## amorphous Si86P14 oxide
r2SCAN+rVV10 results
remark: a learned potential made the glass; the cells have voids
high-frequency dielectric constant: 2.11
zero-frequency dielectric constant: 3.85

## amorphous Zn53Ga39Sn8 oxide
r2SCAN+rVV10 results
remark: a learned potential made the glass
high-frequency dielectric constant: 3.92
zero-frequency dielectric constant: 12.5

## amorphous Hf51La29Sc20 oxynitride with 50% N
r2SCAN+rVV10 results
remark: a learned potential made the glass
high-frequency dielectric constant: 5.82
zero-frequency dielectric constant: 26.5

## amorphous In62Zn25Si13 oxide
r2SCAN+rVV10 results
remark: a learned potential made the glass
high-frequency dielectric constant: 4.04
zero-frequency dielectric constant: 14.2

## amorphous Ti<sub>0.62</sub>Bi<sub>0.38</sub>O<sub>1.81</sub>
r2SCAN+rVV10 results
remark: a learned potential made the glass
high-frequency dielectric constant: 5.51
zero-frequency dielectric constant: 35.1

## amorphous Zr<sub>0.21</sub>Si<sub>0.1</sub>Te<sub>0.69</sub>O<sub>2</sub>
r2SCAN+rVV10 results
remark: a learned potential made the glass
high-frequency dielectric constant: 4.17
zero-frequency dielectric constant: 18.6

## amorphous Al45Si25Ge19La11 oxide
r2SCAN+rVV10 results
remark: a learned potential made the glass
high-frequency dielectric constant: 2.81
zero-frequency dielectric constant: 9.44

## amorphous Sn<sub>0.41</sub>Al<sub>0.26</sub>In<sub>0.18</sub>Zn<sub>0.15</sub>O<sub>1.63</sub>
r2SCAN+rVV10 results
remark: a learned potential made the glass
high-frequency dielectric constant: 3.94
zero-frequency dielectric constant: 13.4

## amorphous Se<sub>0.89</sub>P<sub>0.11</sub>
r2SCAN+rVV10 results
remark: a learned potential made the glass
high-frequency dielectric constant: 7.55
zero-frequency dielectric constant: 10.4

## amorphous silicon-boron-carbon-hydrogen (41 at.% Si, 23 at.% B, 25 at.% C and 11 at.% H, mass density 2.275 g cm⁻³)
r2SCAN+rVV10 results
remark: a learned potential made the glass
high-frequency dielectric constant: 12.6
zero-frequency dielectric constant: 16.9

## amorphous B58Si27Al15 oxide
r2SCAN+rVV10 results
remark: a learned potential made the glass
high-frequency dielectric constant: 2.21
zero-frequency dielectric constant: 4.08

## amorphous Ti<sub>0.78</sub>Hf<sub>0.22</sub>O<sub>x</sub>
r2SCAN+rVV10 results
remark: a learned potential made the glass
high-frequency dielectric constant: 5.38
zero-frequency dielectric constant: 29.1

## amorphous Al<sub>0.87</sub>La<sub>0.13</sub>O<sub>x</sub>
r2SCAN+rVV10 results
remark: a learned potential made the glass
high-frequency dielectric constant: 2.98
zero-frequency dielectric constant: 10.9

## amorphous Zr<sub>0.58</sub>Al<sub>0.37</sub>Ti<sub>0.05</sub>O<sub>1.81</sub>
r2SCAN+rVV10 results
remark: a learned potential made the glass
high-frequency dielectric constant: 4.12
zero-frequency dielectric constant: 20.5

## amorphous silicon boron oxynitride (B/(Si+B) = 0.21, N/(N+O) = 0.29)
r2SCAN+rVV10 results
remark: a learned potential made the glass
high-frequency dielectric constant: 2.63
zero-frequency dielectric constant: 4.85

## amorphous Se<sub>0.49</sub>Ge<sub>0.4</sub>Ga<sub>0.11</sub>
r2SCAN+rVV10 results
remark: a learned potential made the glass
high-frequency dielectric constant: 11.4
zero-frequency dielectric constant: 21.5